Simulation summary

Al1 B4 Nb1 (#47) was studied in PBE, where its energy of formation equals -0.35 eV/atom.

Within PBE, O2 Ti1 (#154) is found to have an energy of formation of -3.03 eV/atom. Experiment gives O2 Ti1 (phase not stated) a formation enthalpy of -939.7 kJ/mol (298.15 K).

Within PET-OMAD-S (machine-learned potential), C1 Cd4 Cl4 (#139) is found to have an energy of formation of -0.32 eV/atom.

Se1 Sn2 Te1 (#166) was studied in PET-MAD-S 1.6 (machine-learned potential), where its energy of formation equals -0.34 eV/atom.

Al1 N5 Nb4 (#166) was studied in AM05 (remark: doubtful: it includes the strain energy of another functional's geometry), where its energy of formation equals -1.26 eV/atom.

Within PBE, MnRhNiPb (F-43m) is found to have an energy of formation of 0.06 eV/atom.

Within SevenNet-0 (machine-learned potential), Hf1 N4 W3 (#65) is found to have an energy of formation of -0.44 eV/atom.

Al1 C1 Nb1 Si1 (#160) was studied in vdW-DF-cx (remark: doubtful: it includes the strain energy of another functional's geometry), where its energy of formation equals -0.25 eV/atom.